compound & symmetry & case & functional & remark & result & measured \\
\hline
LuF₃ & P3̄m1, #164 & (112̄0) facet, 5.8 Å thick film & HSE06@PBE & - & calculated band gap E_g 9.16 eV & - \\
h-BN-type MgO & - & (112̄0) facet, 5.3 Å thick film & HSE06@PBE & - & calculated min. direct gap 4.491 eV & bulk MgO (rocksalt, Fm-3m): band gap 7.77 eV (300 K) \\
ZrHfO₄ & Pc, #7 & neutral vacancy on the O sublattice (site 2 of 4), 24-atom simulation cell & HSE06@PBE & - & calculated width of the largest electronic gap close to E_F 3.179 eV; calculated energy of the lowest unoccupied state relative to the highest occupied state 2.163 eV & - \\
MnEuO₂ & R3̄m, #166 & (112̄0) facet, 3.4 Å thick film & PBE & not the ground state; doubtful & DOS within ~0.2 eV of E_F 0.695 states/eV per atom; spin polarization ratio near the Fermi energy 77.64 % & - \\
InAlSb2 & P-4m2 & - & GW (G0W0 from PBEsol) & - & calculated band gap E_g 0.79 eV & - \\
α-Si₃N₄ & P31c, #159 & neutral O interstitial, N-rich case, periodic cell with 28 atoms & MACE-MPA-0 (machine-learned potential) & - & E_f 1.75 eV & - \\
Sb₂S₃ & C2/m, #12 & free-standing 2D crystal, 1L & RPBE+D3 & - & E_vac − E_CBM 4.50 eV & - \\
orthorhombic InLiSe₂ & - & (010) facet, 8.6 Å thick film & PBE & - & specific surface energy 0.34 J m⁻² & - \\